formula	symmetry	theory	formation energy [eV atom⁻¹]
2H-VSe₂	P6₃/mmc	rVV10	-0.6
Al₅P₂SbAs₂	C2	PBEsol	-0.4